{"formula": "La2Pd3CuAl4", "sg": "P-4m2", "case": "neutral Al-on-Pd antisite (4-fold site), 30-atom cell, from the pure elements", "xc": "PET-MAD-S 1.6 (machine-learned potential)", "formation energy [eV]": 0.93}
{"formula": "Sr2Pd4GeBi3", "sg": "P-4m2", "case": "neutral Pd-on-Bi antisite (4-fold site), 30-atom cell, from the pure elements", "xc": "SCAN", "remark": "doubtful: it includes the strain energy of another functional's geometry", "formation energy [eV]": 0.52}
{"formula": "La₂ScFeO₆", "sg": "P1̄, no. 2", "case": "neutral interstitial lithium atom (Liᵢ), vs. pure elements, 30 atoms/cell", "xc": "DFT (r2SCAN)", "remark": "not the ground state", "formation energy [eV]": 1.78}
{"formula": "KCuHfS3", "sg": "Cmcm", "case": "neutral Cu vacancy, 36-atom cell, from the pure elements", "xc": "hybrid DFT (HSE06)", "remark": "doubtful: it includes the strain energy of another functional's geometry", "formation energy [eV]": 1.76}
{"formula": "CdZn7S7Se", "sg": "Pm", "case": "neutral S vacancy (site 1 of 7), 32-atom cell, from the pure elements", "xc": "r2SCAN+rVV10", "formation energy [eV]": 4.30}
{"formula": "Hf₃Ti₂W₃C₄", "sg": "P3m1, no. 156", "case": "neutral carbon interstitial (Cᵢ), vs. pure elements, 48 atoms/cell", "xc": "DFT (r2SCAN)", "formation energy [eV]": -2.72}
{"formula": "Rb₃KNa₂Bi₂", "sg": "P3m1, no. 156", "case": "neutral bismuth monovacancy (V_Bi) (site 2 of 2), vs. pure elements, 32 atoms/cell", "xc": "hybrid DFT (HSE06)", "remark": "doubtful: it includes the strain energy of another functional's geometry", "formation energy [eV]": 2.52}
{"formula": "YCrO4F", "sg": "C2/m", "case": "neutral O vacancy (site 1 of 3), 28-atom cell, from the pure elements", "xc": "DFT-PBEsol", "formation energy [eV]": 3.83}
{"formula": "HfCuGaAl", "sg": "Pmmm, no. 47", "case": "neutral interstitial hydrogen atom (Hᵢ), vs. pure elements, 32 atoms/cell", "xc": "MACE-MPA-0 (machine-learned potential)", "formation energy [eV]": 0.23}
{"formula": "Ba3FeBi2O9", "sg": "P-3m1", "case": "neutral O vacancy (next to 1 Fe), 30-atom cell, from the pure elements", "xc": "hybrid DFT (HSE06)", "remark": "doubtful: it includes the strain energy of another functional's geometry", "formation energy [eV]": 1.42}
{"formula": "Sb₂SeTe₂", "case": "neutral tellurium on the selenium site (Te_Se) in a sheet, vs. pure elements, 20 atoms/cell", "xc": "DFT (r2SCAN)", "formation energy [eV]": 0.14}
{"formula": "Ba₂Cu₂SSe₂", "sg": "C2/m, no. 12", "case": "neutral selenium monovacancy (V_Se), vs. pure elements, 28 atoms/cell", "xc": "PET-MAD-S 1.6 (machine-learned potential)", "formation energy [eV]": 3.91}
{"formula": "Ta5NbRh2", "sg": "P-4m2", "case": "neutral Ta vacancy (site 2 of 2), 32-atom cell, from the pure elements", "xc": "DFT (r2SCAN)", "formation energy [eV]": 3.41}
{"formula": "ordered Na₀.₈Li₀.₂I", "sg": "R3̄m, no. 166", "case": "neutral iodine monovacancy (V_I) (site 1 of 3), vs. pure elements, 30 atoms/cell", "xc": "DFT (r2SCAN)", "formation energy [eV]": 4.01}
{"formula": "MnHfAs₂O₈", "sg": "I4̄m2, no. 119", "case": "neutral oxygen monovacancy (V_O) (3-fold site), vs. pure elements, 36 atoms/cell", "xc": "DFT-PBEsol", "remark": "not the ground state", "formation energy [eV]": 2.21}
{"formula": "Sc₄Ni₅Zn", "sg": "P4/mmm, no. 123", "case": "neutral interstitial carbon atom (Cᵢ), vs. pure elements, 40 atoms/cell", "xc": "SevenNet-l3i5 (machine-learned potential)", "formation energy [eV]": -0.55}